[Boltzmann equation in r²SCAN+U+rVV10, with Ti's mass set to 91.2] Zr2TiCl6 [P63/m], temperature: 300, grain: 20, mass of: Ti, mass: 91.2 (remark: without scattering by spins): κ_l,avg (300 K, BTE, r2SCAN+U, mass of one element modified) = 11.05 W/(m K), r2SCAN+U BTE mean phonon thermal conductivity κ_ph at 300 K with no isotope disorder and the mass of one element substituted = 11.52 W/(m K), average lattice thermal conductivity for a grain size of 20 nm at 300 K (BTE, r2SCAN+U, atomic mass of one element changed) = 3.44 W/(m K)
[Boltzmann equation in r²SCAN+U, with O's mass set to 63.5] tetragonal CuO [P4₂/mmc], temperature: 300, mass of: O, mass: 63.5 (remark: without scattering by spins): κ_l,avg (300 K, BTE, r2SCAN+U, mass of one element modified) = 34.61 W/(m K), phonon thermal conductivity κ_ph in the best heat-conducting direction at 300 K with the mass of one atomic species altered (Boltzmann transport, r2SCAN with a Hubbard U correction) = 41.48 W/(m K), smallest principal value of the lattice thermal conductivity tensor at 300 K from the Boltzmann transport equation with r²SCAN+U and a modified mass for one element = 20.87 W/(m K), ratio of highest to lowest directional lattice thermal conductivity at 300 K from the Boltzmann transport equation with r2SCAN+U and a modified atomic mass for one element = 1.99, r2SCAN+U BTE mean phonon thermal conductivity κ_ph at 300 K with no isotope disorder and the mass of one element substituted = 35.03 W/(m K), r²SCAN+U phonon BTE thermal conductivity in the a direction at 300 K with a modified mass for one atomic species = 41.48 W/(m K)
[Boltzmann equation in r²SCAN+U, with Ga's mass set to 27] hexagonal GaMoO₃ [P6₃/mmc], temperature: 300, grain: 20, mass of: Ga, mass: 27.0 (remark: without scattering by spins): κ_l,avg (300 K, BTE, r2SCAN+U, mass of one element modified) = 51.08 W/(m K), phonon thermal conductivity κ_ph in the best heat-conducting direction at 300 K with the mass of one atomic species altered (Boltzmann transport, r2SCAN with a Hubbard U correction) = 56.81 W/(m K), smallest principal value of the lattice thermal conductivity tensor at 300 K from the Boltzmann transport equation with r²SCAN+U and a modified mass for one element = 39.62 W/(m K), ratio of highest to lowest directional lattice thermal conductivity at 300 K from the Boltzmann transport equation with r2SCAN+U and a modified atomic mass for one element = 1.43, r2SCAN+U BTE mean phonon thermal conductivity κ_ph at 300 K with no isotope disorder and the mass of one element substituted = 54.03 W/(m K), r²SCAN+U phonon BTE thermal conductivity in the a direction at 300 K with a modified mass for one atomic species = 56.81 W/(m K)
[Boltzmann equation in r²SCAN+U, with Sc's mass set to 88.9] 2H-CuScO₂ [P6₃/mmc], temperature: 300, mass of: Sc, mass: 88.9: κ_l,avg (300 K, BTE, r2SCAN+U, mass of one element modified) = 24.73 W/(m K), phonon thermal conductivity κ_ph in the best heat-conducting direction at 300 K with the mass of one atomic species altered (Boltzmann transport, r2SCAN with a Hubbard U correction) = 33.98 W/(m K), smallest principal value of the lattice thermal conductivity tensor at 300 K from the Boltzmann transport equation with r²SCAN+U and a modified mass for one element = 20.10 W/(m K), ratio of highest to lowest directional lattice thermal conductivity at 300 K from the Boltzmann transport equation with r2SCAN+U and a modified atomic mass for one element = 1.69, r2SCAN+U BTE mean phonon thermal conductivity κ_ph at 300 K with no isotope disorder and the mass of one element substituted = 25.22 W/(m K), average phonon linewidth-to-frequency ratio at 300 K from the r2SCAN+U Boltzmann transport equation with the mass of one element modified = 1.80 %
[Boltzmann equation in r²SCAN+U, with Mn's mass set to 207] Cd2NiMnO4 [P2/c], temperature: 300, mass of: Mn, mass: 207.0 (remark: without scattering by spins): κ_l,avg (300 K, BTE, r2SCAN+U, mass of one element modified) = 4.70 W/(m K), phonon thermal conductivity κ_ph in the best heat-conducting direction at 300 K with the mass of one atomic species altered (Boltzmann transport, r2SCAN with a Hubbard U correction) = 5.03 W/(m K), smallest principal value of the lattice thermal conductivity tensor at 300 K from the Boltzmann transport equation with r²SCAN+U and a modified mass for one element = 4.38 W/(m K), ratio of highest to lowest directional lattice thermal conductivity at 300 K from the Boltzmann transport equation with r2SCAN+U and a modified atomic mass for one element = 1.15, r2SCAN+U BTE mean phonon thermal conductivity κ_ph at 300 K with no isotope disorder and the mass of one element substituted = 4.72 W/(m K), r²SCAN+U phonon BTE thermal conductivity in the a direction at 300 K with a modified mass for one atomic species = 4.56 W/(m K)
[Boltzmann equation in r²SCAN+U, with Li's mass set to 23] LiCuO2 [C2/m], temperature: 300, mass of: Li, mass: 23.0: κ_l,avg (300 K, BTE, r2SCAN+U, mass of one element modified) = 11.00 W/(m K), phonon thermal conductivity κ_ph in the best heat-conducting direction at 300 K with the mass of one atomic species altered (Boltzmann transport, r2SCAN with a Hubbard U correction) = 22.97 W/(m K), smallest principal value of the lattice thermal conductivity tensor at 300 K from the Boltzmann transport equation with r²SCAN+U and a modified mass for one element = 3.98 W/(m K), ratio of highest to lowest directional lattice thermal conductivity at 300 K from the Boltzmann transport equation with r2SCAN+U and a modified atomic mass for one element = 5.78, r2SCAN+U BTE mean phonon thermal conductivity κ_ph at 300 K with no isotope disorder and the mass of one element substituted = 11.26 W/(m K), average phonon linewidth-to-frequency ratio at 300 K from the r2SCAN+U Boltzmann transport equation with the mass of one element modified = 3.18 %
[Boltzmann equation in r²SCAN+U, with Be's mass set to 1] BeCo2O4 [Fd-3m], temperature: 300, mass of: Be, mass: 1.0: κ_l,avg (300 K, BTE, r2SCAN+U, mass of one element modified) = 170.12 W/(m K), phonon thermal conductivity κ_ph in the best heat-conducting direction at 300 K with the mass of one atomic species altered (Boltzmann transport, r2SCAN with a Hubbard U correction) = 170.12 W/(m K), smallest principal value of the lattice thermal conductivity tensor at 300 K from the Boltzmann transport equation with r²SCAN+U and a modified mass for one element = 170.12 W/(m K), ratio of highest to lowest directional lattice thermal conductivity at 300 K from the Boltzmann transport equation with r2SCAN+U and a modified atomic mass for one element = 1.00, r2SCAN+U BTE mean phonon thermal conductivity κ_ph at 300 K with no isotope disorder and the mass of one element substituted = 170.53 W/(m K), average phonon linewidth-to-frequency ratio at 300 K from the r2SCAN+U Boltzmann transport equation with the mass of one element modified = 0.12 %